According to r2SCAN meta-GGA, tetragonal NbAu4Zn3 in P4/mmm has a states at the Fermi level of 0.37 per eV per atom. According to r2SCAN meta-GGA, rhombohedral Ca3PdPt8 in R3m has a states at the Fermi level of 0.42 per eV per atom. At the r2SCAN meta-GGA level, BaPt5Ga3 in Cmcm shows a states at the Fermi level of 0.33 per eV per atom. At the r2SCAN meta-GGA level, monoclinic Zr2ZnAl2 in C2/m shows a states at the Fermi level of 0.61 per eV per atom. At the r2SCAN meta-GGA level, tetragonal Pd5InSn in P4/mmm shows a states at the Fermi level of 0.26 per eV per atom. At the r2SCAN meta-GGA level, Sr6RuIr2O12 in C2/m shows a states at the Fermi level of 0.24 per eV per atom. According to r2SCAN meta-GGA, orthorhombic Ca3GaAlGe2 in Imm2 has a states at the Fermi level of 0.24 per eV per atom. At the r2SCAN meta-GGA level, tetragonal La2AuGa in P4/mmm shows a states at the Fermi level of 0.79 per eV per atom.